Calculated properties

The band of the torsion of OH bonded to Si (one mode per cell) at the reacting site before the step O-HfCl3* + MeNH2 → O-HfCl2(NHMe)* + HCl (earlier: HfCl4 binds at O-H and loses Cl as HCl) on α-cristobalite SiO2(101) with 4.9 single silanols per nm² (1.6 nm² cell) was studied in r2SCAN+rVV10 (remark: not checked against measurements), where its infrared intensity I⊥ (per cell, field perpendicular to the surface plane) equals 3.4 km/mol.